{"formula": "Zn2Si2SbAs3", "sg": "C2, #5", "case": "temperature: 600, bands: hse06, doping: 20", "xc": "Boltzmann transport with scattering in proportion to the density of states (r2SCAN's bands fitted to HSE06's, with spin-orbit coupling)", "Seebeck coefficient with 10²⁰ electrons per cm³ at 600 K, with scattering in proportion to the density of states [μV/K]": -21, "Seebeck coefficient with 10²⁰ holes per cm³ at 600 K, with scattering in proportion to the density of states [μV/K]": 87}